{"formula": "O vacancy near the o-HfO2(100)/a-SiO2 interface", "case": "5.8 Å into the orthorhombic HfO2 from interface 1, total charge +1, reaction: H in the O vacancy → the vacancy + H on a nearby anion", "xc": "HISS", "remark": "one path at one site in one model; not checked against measurements", "ETS − EIS [eV]": 3.06, "reverse barrier [eV]": 0.12, "ΔE = E_final − E_initial [eV]": 2.95}
{"formula": "regular Si–O bond near the nitrided SiO2/Si(001) interface", "case": "0.9 Å into the amorphous SiO2 from interface 1, total charge 0, reaction: among the atoms of Si-O + HF, a step that breaks F-H and forms Si-F and O-H", "xc": "HISS", "remark": "one path at one site in one model; a more direct path may be much lower; not checked against measurements", "ETS − EIS [eV]": 1.74, "reverse barrier [eV]": 0.63}
{"formula": "O vacancy near the interface of HfO2/SiO2 on the (110) surface of Si", "case": "0.1 Å into the amorphous HfO2 from interface 2, the first interface of SiO2 with HfO2, total charge +1, reaction: H in the O vacancy → the vacancy + H on a nearby anion", "xc": "HISS", "remark": "one path at one site in one model; an end point may not be fully relaxed; not checked against measurements", "ETS − EIS [eV]": 3.83, "reverse barrier [eV]": 1.28, "ΔE = E_final − E_initial [eV]": 2.55}